Computed values

Sc<sub>2</sub>Ge<sub>2</sub>O<sub>7</sub> (scandium pyrogermanate) (P4<sub>3</sub>2<sub>1</sub>2, #96) was studied in MACE-MPA-0 (machine-learned potential), where its enthalpy of formation equals -2.68 eV per atom.